At the r2SCAN+rVV10 level, NaSbSe2 (space group C2/c) shows a density of 4.74 g/cm³, an energy above competing phases of -53 meV/atom and a cohesive energy of 3.08 eV/atom. When NaSbSe2 (β, NaCl type, high-temperature modification, Fm-3m) is measured, the density is 4.68 g/cm³ (directly measured, not X-ray density).

According to PBE, TmCoNi2Be2 (space group Cmmm) has a density of 8.33 g/cm³ and a states at Fermi level of 0.53 per eV per atom.

At the r2SCAN+rVV10 level, BiCuSe2 (space group P3m1) shows a density of 7.41 g/cm³, an energy above competing phases of 26 meV/atom and a cohesive energy of 3.33 eV/atom.

According to r2SCAN, K3W2Cl9 (space group R3) has a density of 3.64 g/cm³, an energy above competing phases of 29 meV/atom and a cohesive energy of 3.70 eV/atom.

According to r2SCAN, hexagonal perovskite cesium trichlorocuprate(II) (space group P6122) has a density of 3.62 g/cm³, an energy above competing phases of -21 meV/atom and a cohesive energy of 3.11 eV/atom.

According to r2SCAN+rVV10, TiCoBi (space group F-43m) has a density of 9.88 g/cm³, an energy above competing phases of -17 meV/atom and a cohesive energy of 4.44 eV/atom.

At the PBE level, Heusler Ru2TaAl (space group Fm-3m) shows a density of 11.52 g/cm³, an energy above competing phases of -253 meV/atom, a cohesive energy of 7.00 eV/atom and a states at Fermi level of 0.03 per eV per atom.

At the r2SCAN+D4 level, SbNS2F6 (space group C2/m) shows a density of 2.98 g/cm³ and an energy above competing phases of 78 meV/atom.

According to r2SCAN+rVV10, Sr3P2S8 (space group R-3m) has a density of 3.21 g/cm³, an energy above competing phases of 82 meV/atom and a cohesive energy of 4.24 eV/atom.

According to r2SCAN+U, BaVO3 (space group P63/mmc) has a density of 5.70 g/cm³.

At the r2SCAN+U level, SrYFeO4 (space group P4/nmm) shows a density of 5.45 g/cm³ and an energy above competing phases of 55 meV/atom.

At the r2SCAN level, iridium(IV) sulfide (IrS2) (space group C2/m) shows a density of 7.56 g/cm³, an energy above competing phases of 47 meV/atom, a cohesive energy of 4.82 eV/atom and a states at Fermi level of 0.31 per eV per atom. Experimentally, IrS2 (Pnma) has a density of 8.43 g/cm³ (298 K) and a cohesive energy of 4.77 eV per atom.

At the r2SCAN+rVV10 level, palladium dichloride (PdCl2) (space group Imma) shows a density of 4.46 g/cm³, an energy above competing phases of 76 meV/atom and a cohesive energy of 2.99 eV/atom. When PdCl2 (phase not stated) is measured, the cohesive energy is 2.83 eV per atom (heats of formation). When PdCl2 (rhombic, Pnnm) is measured, the density is 4 g/cm³.

At the PBE level, U3N2Po2 (space group I4/mmm) shows a density of 12.13 g/cm³, a cohesive energy of 5.76 eV/atom and a states at Fermi level of 1.68 per eV per atom.

At the r2SCAN level, Na2Ta2W7H11 (space group I-4m2) shows a density of 12.48 g/cm³, a cohesive energy of 4.60 eV/atom and a states at Fermi level of 0.23 per eV per atom.

According to rev-vdW-DF2, Bi2OS2 (space group P4/nmm) has a density of 7.51 g/cm³ and an energy above competing phases of -7 meV/atom.

According to r2SCAN, TiNi2Be3 (space group P6/mmm) has a density of 5.17 g/cm³, a cohesive energy of 4.64 eV/atom and a states at Fermi level of 0.50 per eV per atom.

According to PBE, BaBeSbH (space group P3m1) has a density of 5.22 g/cm³, an energy above competing phases of -92 meV/atom and a cohesive energy of 3.26 eV/atom.

At the PBE level, Ca2ReN3 (space group Cmc21) shows a density of 5.33 g/cm³, a cohesive energy of 5.29 eV/atom and a states at Fermi level of 0.28 per eV per atom.

According to r2SCAN, MgMnF6 (space group R-3) has a density of 3.43 g/cm³, an energy above competing phases of -88 meV/atom and a cohesive energy of 4.40 eV/atom. Experimentally, it has a density of 3.39 g/cm³ (LiSbF6 type, X-ray density).

According to r2SCAN+rVV10, nickel monosulfide (NiS) (space group Fm-3m) has a density of 5.44 g/cm³, a cohesive energy of 4.46 eV/atom and a states at Fermi level of 0.037 per eV per atom. In experiments on NiS (millerite, R3m), the density is 5.25 g/cm³ and the cohesive energy is 4.12 eV per atom.

According to r2SCAN+U, K2NaNi3O6 (space group C2/m) has a density of 4.64 g/cm³.

At the r2SCAN+U level, Tl7Ni2F11 (space group Imm2) shows a density of 7.89 g/cm³.

At the r2SCAN level, TlAgCuO4 (space group C2/c) shows a density of 8.84 g/cm³ and a cohesive energy of 3.43 eV/atom.